Q: What does PBEsol give for Gd substituting for Bi (6-fold site) in BiNbO4 (space group P-1) (1 in 4)?
A: The net μ_spin per cell is 7 Bohr magnetons and the largest local magnetic moment (spin contribution) is 6.849 Bohr magnetons.

Q: What does r2SCAN-L give for Bi substituting for Gd in hexagonal Gd2O3 (space group P-3m1) (1 in 12)?
A: The net μ_spin per cell is 77 Bohr magnetons and the largest local magnetic moment (spin contribution) is 6.735 Bohr magnetons.

Q: What does r2SCAN+rVV10 give for Ni substituting for Si in Cu2ZnSiSe4 (space group Pmn21) (1 in 4) (remark: doubtful: the moment doesn't fit the electron count, so bands are partly filled on this k-mesh)?
A: The net μ_spin per cell is 2.178 Bohr magnetons and the largest local magnetic moment (spin contribution) is 1.254 Bohr magnetons.

Task: estimate the SCAN0 result for Lu substituting for Sr (site 2 of 2) in Sr2GeS4 (space group P21/m) (1 in 8).
Answer: net μ_spin per cell 1 Bohr magnetons and largest local magnetic moment (spin contribution) 0.201 Bohr magnetons

Task: estimate the r2SCAN+rVV10 result for iodine-site sulfur (S_I) in SrFeO6I (space group P312) (on 1 of 6 sublattice sites) (remark: not the ground state).
Answer: net μ_spin per cell 29 Bohr magnetons and largest local magnetic moment (spin contribution) 4.041 Bohr magnetons

Q: What does r2SCAN give for Hg substituting for In in CoNi2InSb (space group P-6m2) (1 in 6) (remark: doubtful)?
A: The net μ_spin per cell is 4.678 Bohr magnetons.

Q: What does PBEsol give for a neutral aluminum-on-antimony antisite (Al_Sb) (site 5 of 7) in In2Ga3Al2Sb7 (space group Imm2) (28-atom simulation cell) (remark: doubtful)?
A: The net μ_spin per cell is 0.156 Bohr magnetons and the largest local magnetic moment (spin contribution) is 0.024 Bohr magnetons.

Q: What does LDA give for tellurium-site bismuth (Bi_Te) (site 2 of 7) in Cd2Hg2Zn3Te7 (space group Cm) (on 1 of 21 sublattice sites) (remark: doubtful: the moment doesn't fit the electron count, so bands are partly filled on this k-mesh)?
A: The net μ_spin per cell is 0.514 Bohr magnetons and the largest local magnetic moment (spin contribution) is 0.065 Bohr magnetons.

Task: estimate the r2SCAN result for ruthenium-site cobalt (Co_Ru) in LiLa2RuO6 (space group C2/m) (on 1 of 4 sublattice sites) (remark: not the ground state; doubtful: the moment doesn't fit the electron count, so bands are partly filled on this k-mesh).
Answer: net μ_spin per cell 9.344 Bohr magnetons and largest local magnetic moment (spin contribution) 1.582 Bohr magnetons

Q: What does r2SCAN give for nickel-site cobalt (Co_Ni) in MnNiZn6 (space group P4/mmm) (on 1 of 4 sublattice sites) (remark: doubtful)?
A: The net μ_spin per cell is 14.82 Bohr magnetons.

Q: What does PBEsol give for gallium-site copper (Cu_Ga) in wurtzite GaN (on 1 of 18 sublattice sites)?
A: The net μ_spin per cell is 2 Bohr magnetons and the largest local magnetic moment (spin contribution) is 0.655 Bohr magnetons.

Q: What does mBEEF give for fluorine-site selenium (Se_F) in Cs3SO4F (space group P-43m) (on 1 of 4 sublattice sites)?
A: The net μ_spin per cell is 1 Bohr magnetons.

Q: What does optB86b-vdW give for Ag substituting for Hg (site 2 of 3) in Hg3Zn2Se5 (space group Cm) (1 in 9) (remark: doubtful)?
A: The net μ_spin per cell is 0.000 Bohr magnetons and the largest local magnetic moment (spin contribution) is 0.000 Bohr magnetons.

Task: estimate the SOGGA result for manganese-site antimony (Sb_Mn) in Na2PbMnCl6 (space group R3) (on 1 of 4 sublattice sites).
Answer: net μ_spin per cell 16 Bohr magnetons and largest local magnetic moment (spin contribution) 4.403 Bohr magnetons

Task: estimate the r2SCAN result for zirconium-site bismuth (Bi_Zr) in ZrGeO4 (space group I4_1/a) (25% Bi-doped) (remark: doubtful: the cells may be in different spin or electronic states, so their differences needn't come from the stated change).
Answer: net μ_spin per cell 0.954 Bohr magnetons

Q: What does revTPSS give for silver-site mercury (Hg_Ag) in Rb2AgFeF6 (space group Fm-3m) (on 1 of 4 sublattice sites) (remark: not the ground state; doubtful)?
A: The net μ_spin per cell is 19 Bohr magnetons.

Task: estimate the PBEsol result for Mg substituting for Ti in cubic SrTiO3 (space group Pm-3m) (1 in 7) (remark: doubtful: the moment doesn't fit the electron count, so bands are partly filled on this k-mesh).
Answer: net μ_spin per cell 0.845 Bohr magnetons and largest local magnetic moment (spin contribution) 0.039 Bohr magnetons

Q: What does PBEsol give for In substituting for Si in CsKSiH6 (space group F-43m) (1 in 8)?
A: The net μ_spin per cell is 1 Bohr magnetons and the largest local magnetic moment (spin contribution) is 0.102 Bohr magnetons.

Q: What does LDA give for titanium-site scandium (Sc_Ti) in TiSn2S2Se4 (space group P-3m1) (on 1 of 4 sublattice sites) (remark: doubtful)?
A: The net μ_spin per cell is 0.008 Bohr magnetons and the largest local magnetic moment (spin contribution) is 0.001 Bohr magnetons.

Q: What does r2SCAN give for gallium-site sodium (Na_Ga) in wolframite-type GaTaO4 (on 1 of 4 sublattice sites)?
A: The net μ_spin per cell is 2 Bohr magnetons and the largest local magnetic moment (spin contribution) is 0.456 Bohr magnetons.

Q: What does r2SCAN give for a neutral Se-on-Ga antisite (site 6 of 7) in Ga7AlTe4Se4 (space group P3m1) (48-atom cell)?
A: The net μ_spin per cell is 0.998 Bohr magnetons and the largest local magnetic moment (spin contribution) is 0.164 Bohr magnetons.

Task: estimate the rVV10 result for tellurium-site iodine (I_Te) (site 6 of 7) in Mo3VSeTe7 (space group P3m1) (on 1 of 21 sublattice sites).
Answer: net μ_spin per cell 1.95 Bohr magnetons and largest local magnetic moment (spin contribution) 0.672 Bohr magnetons

Q: What does LDA give for Te substituting for Cl (site 2 of 2) in Fr2TaOCl5 (space group I4mm) (1 in 20)?
A: The net μ_spin per cell is 1.002 Bohr magnetons and the largest local magnetic moment (spin contribution) is 0.416 Bohr magnetons.

Task: estimate the HSE06 result for a neutral Ni interstitial in NiSO4 (space group Cmcm) (36-atom cell) (remark: not the ground state).
Answer: net μ_spin per cell 12 Bohr magnetons